r2SCAN ΔSCF on r2SCAN+rVV10 geometries run on (111)-oriented TiN with one NH on every N site of the next growth layer, Ti atom (in C9H21O3Ti; bonded to 3 O, and to N of the surface) of the adsorbed product of the step N-H* + Ti(OiPr)4 → N-Ti(OiPr)3* + iPrOH, adsorbed at a surface density of 1.08 × 10¹⁴ per cm² (remark: its lab check passed, but had no case like this; an idealized termination; the product may have lower forms; less sure for a transition metal in a compound) finished: Ti 2p3/2 binding energy shift relative to the substrate peak = 1.39 eV, Ti 2p3/2 CLS in the initial-state approximation, relative to the substrate peak = 0.87 eV, final-state (screening) contribution to the Ti 2p3/2 binding energy shift from the substrate line = 0.52 eV
r2SCAN ΔSCF on r2SCAN+rVV10 geometries run on adsorbate-free β-Si₃N₄(0001), Ti atom (bonded to 4 N, and to N of the surface) of intact adsorbed Ti(NMe2)4, adsorbed at a surface density of 0.67 × 10¹⁴ per cm² (remark: not checked against measurements; the surface is metastable, as it has a lower form; at best metastable, as a reacted form is lower; less sure, as electrons probably drifted into a level that the hole pulls down; less sure for a transition metal in a compound) finished: core-level Ti 2p3/2 binding-energy shift (relative to Ti bonded to 4 N in gaseous Ti(NMe2)4) = 2.04 eV, final-state (screening) part of the Ti 2p3/2 shift (relative to Ti bonded to 4 N in gaseous Ti(NMe2)4) = -1.93 eV
r2SCAN ΔSCF on r2SCAN+rVV10 geometries run on clean (110) surface of tungsten, Ti atom (in Cl2Ti; bonded to 2 Cl, and to 4 W of the surface) of the adsorbed product of the step TiCl3* → TiCl2* + Cl* (earlier: TiCl4 dissociates at its bond to Cl), adsorbed at a surface density of 0.88 × 10¹⁴ per cm² (remark: not checked against measurements; the product may have lower forms; less sure for a transition metal in a compound) finished: work-function-corrected Ti 2p3/2 binding energy shift vs. Ti with 4 bonded Cl neighbours in TiCl₄ vapour (Φ of the adsorbate-free surface added) = -6.10 eV, titanium 2p3/2 chemical shift (initial-state part, relative to titanium bonded to 4 Cl in TiCl₄ vapour, after adding the work function of the surface without adsorbates) = -2.51 eV, final-state (FS) term of the Ti 2p3/2 CLS (ref. Ti bound to 4 Cl in TiCl₄ gas, adsorbate-free surface WF added) = -3.59 eV
PBEsol ΔSCF on r2SCAN+rVV10 geometries run on bare anatase TiO2(101), surface Ti atom (bonded to 5 O, and to Cl of the adsorbate; 0.7 Å below the adsorbate-free surface's top heavy atom) beside reacted SiH2Cl2 (split into ClH2Si (on O and Ti) and Cl (on Ti)), coverage 0.86 per nm² (remark: its lab check passed, but had no case like this; other products may be lower; less sure, as electrons probably drifted into a level that the hole pulls down; less sure for a transition metal in a compound) finished: Ti 2p3/2 binding energy shift relative to the substrate peak = 0.11 eV
r2SCAN ΔSCF on r2SCAN+rVV10 geometries run on bare TiSi₂ (001) substrate (C54 phase), surface Ti atom (bonded to 8 Si, and to Cl of the adsorbate; 0.1 Å above the adsorbate-free surface's top heavy atom; one of 2 alike) beside reacted SnCl4 (split into Cl2Sn (on Si and Ti) and 2 × Cl (on Ti)), adsorbed at a surface density of 0.64 × 10¹⁴ per cm² (remark: its lab check passed, but had no case like this; the thin slab distorts; the surface is metastable, as it has a lower form; other products may be lower) finished: Ti 2p3/2 binding energy shift relative to the substrate peak = 0.91 eV, Ti 2p3/2 CLS in the initial-state approximation, relative to the substrate peak = 1.14 eV, final-state (screening) contribution to the Ti 2p3/2 binding energy shift from the substrate line = -0.23 eV
PBEsol ΔSCF on r2SCAN+rVV10 geometries run on Mo(110) slab with a p(2×1) array of O adatoms in threefold-coordinated hollows (½ monolayer), Ti atom (in C9H21O3Ti; bonded to 3 O, and to 2 O of the surface) of reacted Ti(OiPr)4 (split into C9H21O3Ti (on Mo and O) and C3H7O (on Mo)), adsorbed at a surface density of 0.55 × 10¹⁴ per cm² (remark: not checked against measurements; other products may be lower; less sure for a transition metal in a compound) finished: core-level Ti 2p3/2 binding-energy shift (relative to Ti bonded to 4 O in gaseous Ti(OiPr)4, after adding the adsorbate-free surface's work function) = -0.81 eV
RPBE ΔSCF on r2SCAN+rVV10 geometries run on distorted form of the adsorbate-free c-TaN(100) surface, Ti atom (bonded to 4 O, and to N of the surface) of intact adsorbed Ti(OiPr)4, adsorbed at a surface density of 0.65 × 10¹⁴ per cm² (remark: not checked against measurements; the thin slab distorts; the surface is metastable, as it has a lower form; the slab is probably too thin, so it may be 0.4 eV off; less sure for a transition metal in a compound) finished: core-level Ti 2p3/2 binding-energy shift (relative to Ti bonded to 4 O in gaseous Ti(OiPr)4, after adding the adsorbate-free surface's work function) = -3.98 eV